Hg4Se3S [P3221]
functional: r2SCAN+rVV10
bulk modulus B: 25 GPa

MgGeO3 [P21/c]
functional: r2SCAN
bulk modulus B: 119 GPa
observed: MgGeO3 (ilmenite structure, R-3): bulk modulus 187 GPa (isothermal, pressure derivative assumed 4, static compression)

NdCdSn [I4/mmm]
functional: r2SCAN
bulk modulus B: 62 GPa

Sc₂GaTe [#63]
functional: r2SCAN
bulk modulus B: 68 GPa

RbBa2Bi2O7 [I4mm]
functional: r2SCAN
bulk modulus B: 93 GPa

CsK₂SnTe₃ [#14]
functional: r2SCAN+rVV10
bulk modulus B: 16 GPa

BaZr₄Te₈ [#164]
functional: r2SCAN+rVV10
bulk modulus B: 28 GPa

FeRh₂Se₄ [#12]
functional: r2SCAN
bulk modulus B: 80 GPa

TiVO₃ [#161]
functional: r2SCAN+U
bulk modulus B: 195 GPa

CdVO₃Cl [#62]
functional: r2SCAN+rVV10
bulk modulus B: 54 GPa

ZrSi₂O₆ [#15]
functional: r2SCAN
bulk modulus B: 87 GPa

Ti₃ZnO [#221]
functional: PBEsol
bulk modulus B: 166 GPa

Mn₂Pd₅Sn [#55]
functional: r2SCAN+rVV10
bulk modulus B: 159 GPa

KTeF₅ [#57]
functional: r2SCAN+rVV10
bulk modulus B: 18 GPa

Rh₂Pt₅ [#12]
functional: r2SCAN
bulk modulus B: 250 GPa

Ba3CaPd [Cm]
functional: r2SCAN
bulk modulus B: 13 GPa